Q: What does PBEsol give for PrCoCuB2 [F222] (remark: doubtful: the cell and its end members may not have kept one structure)?
A: The mixing enthalpy with respect to I4/mmm PrCo2B2 and I4/mmm PrCu2B2 is 133.8 meV/atom.

Task: estimate the PBEsol result for Pr2CoCu3B4 [C222] (remark: doubtful: the cell and its end members may not have kept one structure).
Answer: mixing enthalpy with respect to I4/mmm PrCo2B2 and I4/mmm PrCu2B2 133.1 meV/atom

Task: estimate the PBEsol result for Pr2Co3CuB4 [C222] (remark: doubtful: the cell and its end members may not have kept one structure).
Answer: mixing enthalpy with respect to I4/mmm PrCo2B2 and I4/mmm PrCu2B2 48.48 meV/atom